DFT results

Formula, Symmetry, System, Functional, Remark, Result
TaSi2, P6_222, "interstitial O diffusion, 1 bar O2 atmosphere, fastest transport direction, lying in the (001) plane, ideal dilute solution assumed, compound formation excluded", r²SCAN + harmonic transition-state theory, not checked against measurements; reaching this path from the most stable site may cost more, common logarithm of the permeability coefficient in atoms per metre per second at 100 °C 11.8; common logarithm of the permeability coefficient in atoms per metre per second at 400 °C 14.3; common logarithm of the permeability coefficient in atoms per metre per second at 800 °C 15.5
a-InGaZnO4 surface at a coverage of 6.9 OH/nm², -, "band of the bend of OH bonded to Ga and W (mixed with the W-F stretch of F bonded to W; the lower in wavenumber of 2 such; one mode per cell) at the reacting site after the step O-H* + WF6 → O-WF5* + HF, 1.2 nm² supercell", rev-vdW-DF2, "such values missed their lab check in r2SCAN+rVV10; one small patch, and a learned potential made the glass; the product may have lower forms", harmonic frequency 662 cm^-1
MgO, -, "Ti dopant on a Mg site paired with a N dopant on an O site, charge +2, spin 1/2, about C2v symmetry, nucleus: O with 1 Ti at 2.01 Å and 5 Mg at 2.14 to 2.23 Å, 4.01 Å from the atom with the most spin", DD-PBE0 on HSE06 geometries, -, isotropic hyperfine parameter a for ¹⁷O 2.33 MHz; anisotropic part b of the ¹⁷O hyperfine interaction (A∥ = a_iso + 2b) 0.23 MHz; oxygen-17 quadrupole coupling constant (QCC) -0.63 MHz; ∫(ρ↑ − ρ↓) dV over the atom's Voronoi cell -0.003 electrons
gaseous SnMe3(NiPr2)⁻, -, "doublet, anion of: (diisopropylamido)trimethyltin", ωB97X-D3(BJ), the ion is at best metastable, largest C–Sn–N bond angle 168 degrees
a-In-Ga-O (cation ratio In:Ga = 1:2), -, "O atom (neighbours Ga at 1.80 Å (which has 4 O), Ga at 1.92 Å (4 O), In at 2.22 Å (6 O); 3.12 Å from the defect) at an O vacancy (charge 0; the missing O was bonded to 3 Ga; nearest metals Ga at 1.5 Å, Ga at 1.6 Å, Ga at 2.6 Å, In at 3.1 Å and Ga at 3.4 Å)", LAK ΔSCF on r²SCAN geometries, not checked against measurements; a learned potential made the glass, O 1s BE shift vs. mean O BE of the defect-free film -0.03 eV
alpha-Al2O3, R-3c, "Y dopant on an Al site paired with an Y dopant on an Al site, charge +1, spin 1/2, about C1 symmetry, nucleus: Al with 6 O at 1.80 to 2.01 Å, 1.97 Å from the atom with the most spin", PBEsol on HSE06 geometries, -, aluminum-27 nuclear quadrupole coupling eQV_zz/h 4.13 MHz; ∫(ρ↑ − ρ↓) dV over the atom's Voronoi cell -0.005 electrons
"one Rh atom on free-standing monolayer 1T-ZrS2 with two S vacancies, one in each face and as close as they can be", -, -, rev-vdW-DF2 on r²SCAN+rVV10 geometries, not checked against measurements; the empty opening is metastable; assumes that the spin changes freely; leaving the opening costs more, barrier to cross the sheet from its most stable binding site 1.08 eV
the reaction CH3CHCHC(CH3)O* → CH3CCHC(CH3)O* + H* on Al/Cu-terminated η2-CuAl(001) (axes b < c < a), -, -, optB88-vdW//rev-vdW-DF2, not checked against measurements, "reaction energy E_rxn, non-interacting separate adsorbates 0.86 eV"
"fluorinated (111) surface of cubic bixbyite Y2O3, 3.1 F atoms/nm²", -, "reaction YH* + 2 F* → Y vacancy + YHF2(g) at a top Y atom (originally bonded to 3 O and 3 F), surface unit cell of 1.94 nm²", ωB97M-V//r²SCAN+rVV10, not checked against measurements, etch product desorption energy 8.92 eV
monoclinic HfO2, P2_1/c, "N dopant on an O site paired with an In dopant on a Hf site, charge -1, spin 1/2, on the O site with 3 Hf at a mean 2.08 Å, about C1 symmetry, nucleus: O with 3 Hf at 2.04 to 2.15 Å, 2.77 Å from the atom with the most spin", hybrid DFT (HSE06), this charge is never the stable one, isotropic hyperfine parameter a for ¹⁷O -12.9 MHz; anisotropic part b of the ¹⁷O hyperfine interaction (A∥ = a_iso + 2b) -5.62 MHz; oxygen-17 quadrupole coupling constant (QCC) 0.99 MHz; η 0.65; ∫(ρ↑ − ρ↓) dV over the atom's Voronoi cell 0.033 electrons; spin-up minus spin-down s occupation in the atom's PAW sphere 0.002 electrons
H2O adsorbed on Al/Cu-terminated θ-CuAl2(101), -, -, r²SCAN+rVV10//rev-vdW-DF2, the same calculation in rev-vdW-DF2 missed its lab check, E_ad (negative = bound) -0.66 eV
"amorphous Si2N2O with 1.7 NH2, 3.4 OH and 3.4 NH per nm²", -, "etch step (*O)SiF3 + HCl(g) → *OH + SiClF3(g) (HCl breaking the last Si-O back bond; once the site has reacted with 2 HF; the site also has a dative bond to *NH2), at the Si that starts bonded to F at 1.64, F at 1.64, F at 1.67, N at 1.75 and O at 1.77 Å, whose 1.77 Å bond breaks, 1.18 nm² cell", r²SCAN+rVV10, "not checked against measurements; its edge-sharing tetrahedra may be unusually reactive; one patch of a glass that a learned potential made; one site of one small amorphous model; the by-product is still bonded; the reference surface relaxed to a lower form; the surface is metastable, as it has a lower form", adsorbed product complex energy with respect to the isolated reactants 0.38 eV
GaN, -, "Zn dopant on a Ga site paired with a Si dopant on a Ga site, charge 0, C1 symmetry, local vibrational mode: the highest of 8, mainly a stretch of N-Si", DFT (r2SCAN), -, fraction of the mode's kinetic energy on one N atom 1.74 Å from the defect Si atom 0.67; mode kinetic energy fraction on the defect Si 0.24; angle between the c axis and the displacement of the defect Si atom 70 degrees
clean GaSb (110) facet, -, "reaction NH2N(CH3)2(g) → NH2* + N(CH3)2* (dissociative adsorption; NH2 goes to the Sb atom and N(CH3)2 to the Ga atom) at two bonded surface atoms (bare Ga and bare Sb), surface cell area 1.58 nm²", rev-vdW-DF2//r²SCAN+rVV10, r2SCAN+rVV10 missed its lab check on barriers; its electronic state is in doubt, transition-state energy relative to the adsorbed state 1.30 eV; ΔE‡ measured from the infinitely separated reactants 0.17 eV; ΔE‡_rev 1.42 eV
alpha-quartz SiO2, P3221, "Al on Si's site next to Sn on Si's site, net spin 0 μB at charge -1 and 1 μB at charge -2", HSE06 + one-dimensional multiphonon theory, "the same atoms are lower as another defect; the pair isn't bound at some charges; the carrier changes its orbital on the way; from an extrapolated curve; the repulsion is overstated; such values missed their lab check badly, and real capture can be far faster", "σ_n (direct multiphonon, 300 K, q = -1) 1.9e-22 cm²; σ_n (direct multiphonon, 450 K, q = -1) 1.3e-20 cm²; electron capture coefficient C_n at room temperature by direct multiphonon capture, initial charge state -1 3.2e-15 cm³/s; E_a of the electron capture cross section around 300 K, defect initially in charge state -1 0.31 eV"
diamond (C), -, "Mg at a substitutional site paired with As at a substitutional site, charge 0, spin 1/2, about C3v symmetry, nucleus: Mg with 9 C at 1.82 to 2.19 Å and 1 As at 2.19 Å, part of the defect, 2.19 Å from the atom with the most spin", DD-PBE0 on HSE06 geometries, -, ²⁵Mg nuclear quadrupole coupling constant 19.7 MHz; ∫(ρ↑ − ρ↓) dV over the atom's Voronoi cell 0.045 electrons
otherwise H-covered Si(001)-2×1, -, "band of the antisymmetric C-H stretch of CH3 bonded to Si (2 modes per cell) at the reacting site after the step SiH3CH3(g) → SiH3* + CH3* (at the two atoms of one dimer (bare Si and bare Si)), 2.4 nm² cell", r²SCAN+rVV10, not checked against measurements; the product may have lower forms, IR intensity per cell from the dynamic dipole normal to the surface 0.2 km/mol
bare Ir(111), -, "band of the umbrella of CH3 bonded to Ir (one mode per cell) at the reacting site after the step Pt(MeCp)Me3 → Pt(MeCp)Me2* + Me*, 1.0 nm² cell", DFT (PBEsol), "not checked against measurements; other bonds also changed, which the equation doesn't show; the product may have lower forms", IR intensity per cell from the dynamic dipole normal to the surface 0.6 km/mol
Pd diffusion along the coincidence interface of Ru(0001) with Ti-terminated TiN(111), -, "domain-matched at 16:13 surface unit cells, 13.9° twist, TiN carrying strains of 0.3% and 0.3%", DFT (PBEsol), the same calculation in r2SCAN missed its lab check; an idealized interface, Pd–V pair migration energy along [2-1-10] (Ru sites) 2.50 eV; Pd–V pair migration energy along [01-10] (Ru sites) 2.50 eV
BN, F-43m, "vanadium (V, which isn't a vacancy) on B's site, charge 0, spin 1, about Td symmetry, nucleus: B with 4 N at 1.56 to 1.57 Å, 4.42 Å from the atom with the most spin, mean of 12 alike", hybrid DFT (HSE06), in a test radical the isotropic part was over 25% off the all-electron value, isotropic hyperfine parameter a for ¹¹B -0.02 MHz; axial part b of the boron-11 hyperfine tensor (where A∥ = a + 2b) 0.27 MHz
zinc-blende BP, -, "W in an interstitial position, neutral charge state, defect density 1×10²⁰ cm⁻³", r²SCAN + T-matrix and Boltzmann transport, "this method missed its lab check; rough, as a distortion around the defect is nearly unstable; its structure depends on the supercell's size", k_L (T = 200 K) 83.4 W/(m K); k_L (T = 400 K) 55.6 W/(m K); k_L (T = 600 K) 45.4 W/(m K)
beta-Ga2O3, C2/m, "Be on Ga's site next to Be on Ga's site, charge -1, spin 1/2, on the Ga site with 4 O at a mean 1.84 Å and the Ga site with 4 O at a mean 1.84 Å, about Cs symmetry, nucleus: Ga with 6 O at 1.92 to 2.21 Å, 4.41 Å from the atom with the most spin, mean of 2 alike", hybrid DFT (HSE06), the isotropic part lacks core polarization, ⁶⁹Ga principal hyperfine coupling constant (smallest in magnitude) -0.68 MHz; gallium-69 hyperfine parameter along the principal axis of second-strongest coupling -2.19 MHz; principal value of A(⁶⁹Ga) with the greatest magnitude -2.28 MHz
Cu at one N site 2.4 Å deep in the N-terminated ε-TaN(10-11) slab, -, -, rev-vdW-DF2, -, height of Cu relative to the top atomic plane of the clean surface -2.05 Å; off-centre displacement of the copper atom 0.38 Å; shortest Cu–Ta distance 2.29 Å; shortest Cu–N distance 2.30 Å; Bader charge on Cu -0.77 e; Δr_max (host atoms) 0.51 Å
a-In-Ga-O (cation ratio In:Ga = 2:1), -, "O atom (bonded to 2 In and 1 Ga; 2.74 Å from the defect) at an O vacancy with one H 4.4 Å away (charge +1; as H on metal; the missing O was bonded to 1 In and 2 Ga; the metals nearest to the vacant site are Ga at 2.1 Å, Ga at 2.5 Å, In at 2.7 Å, In at 3.1 Å and Ga at 3.2 Å)", LAK on r²SCAN geometries, such values missed their lab check; a learned potential made the glass, ¹⁷O C_Q 5.31 MHz
A-type La2O3, -, "C dopant on an O site, total magnetic moment 1 μB for q = +1 and 2 μB for q = 0, metastable configuration at q = 0", DD-r²SCAN, one charge is never the lowest (negative U); such values missed their lab check, vertical photoionization energy for electron emission from charge state 0 2.37 eV
interstitial oxygen near the interface between amorphous HfO2 and the underlying amorphous InGaZn4O7, -, "distance to interface 1 = 2.4 Å, in a-HfO2, local coordination 3 Hf + 1 O at q = +2, 4 Hf at q = -2", hybrid DFT (HSE06), one site in one model; its depth differs with its charge, "total spin magnetization in charge state +1 1 μ_B; nearest-neighbour distance of the O atom (O–O), q = +1 1.302 Å; intrinsic atomic orbital charge, O atom, q = +1 -0.23 e; peak single-atom spin from Hirshfeld population analysis, on O, in the +1 charge state 0.54 μ_B"
Ge–Si oxidation by HO2⁻(aq) in SiGe modeled as the Ge(OH)2F-SiH3 cluster, -, "reactants plus 3 explicit H2O, etchant conc. 1 M, multistep oxidative route", LC-ωPBE-D3(BJ)/SMD//B3LYP-D4, "this method missed its lab check; the change with temperature is unreliable; another path, with a much lower barrier, may be taken instead; ωB97M-V's barriers for Ge and SiGe are far above those from measured etch rates", log10 of the Eyring rate constant per bond (s⁻¹) at 80 °C and 1 M etchant 5.3
HfZrO4, P-1, "K dopant on a Zr site, atomically ordered alloy, each species in equilibrium with its pure elemental phase", rev-vdW-DF2 with HSE06 band edges, not checked against measurements, defect formation energy at mid-gap 8.52 eV; q minimizing the formation energy E_f(q) at E_F = E_g/2 above the VBM -3 e
isolated Pt(ads) at step B (triangular microfacet) of Hf(0001), -, -, DFT (PBEsol), -, energy change on moving from the terrace to the foot of the step -0.418 eV
AlAs, F-43m, "Mn on Al's site at the As core of the perfect 60° dislocation, Burgers vector 1/2⟨110⟩, line along ⟨110⟩, glide plane (111), core structure: glide set, with a 5/7 ring and a single period, one defect per 16.1 Å of line", DFT (r2SCAN), -, "nearest-neighbor distance of Mn in bulk, q = -1 2.51 Å; Lowdin charge of Mn, bulk defect in charge state -1 1.09 e; Hirshfeld magnetic moment of Mn in the bulk in charge state -1 4.40 μ_B"
amorphous indium gallium zinc oxide with an atomic ratio of In:Ga:Zn = 5:1:6, -, "In atom (neighbours O at 2.01, 2.05, 2.25 and 2.54 Å; nearest metal In at 3.24 Å; 2.13 Å from the defect) with the most spin in its sphere at an O vacancy (charge +1; the missing O was bonded to 2 In and 2 Zn; nearest metals Zn at 2.1 Å, In at 2.1 Å, Zn at 2.2 Å, In at 2.3 Å and Ga at 3.7 Å)", DFT (r2SCAN), not checked against measurements; a learned potential made the glass; the structure isn't a minimum in HSE06; it may ionize in a larger cell; this method's Ga and In couplings were 30 to 70% too small in two measured radicals; the isotropic part lacks core polarization; this form is never the stable one in HSE06, ¹¹⁵In hyperfine tensor average (A_xx + A_yy + A_zz)/3 2397 MHz; ¹¹⁵In hyperfine coupling tensor principal component (smallest in magnitude) 2338 MHz; ¹¹⁵In HFCC (intermediate-magnitude principal component) 2343 MHz; strongest principal hyperfine coupling to the indium-115 nucleus 2510 MHz
Cl loss from SiH3Cl* to give SiH3* and Cl* on the Si-terminated (112) facet of tetragonal-phase WSi2 already carrying 16.9 F adatoms per nm², -, 1.24 nm² surface supercell, rev-vdW-DF2, "this method missed its lab check on clean surfaces' barriers; the surface itself rearranges; the layer rearranges into a higher form than its reference, and a lower one may exist; the layer has a lower arrangement that the search missed; may include a further rebuilding of the surface", "E_a,rev (from separately adsorbed products) 3.15 eV"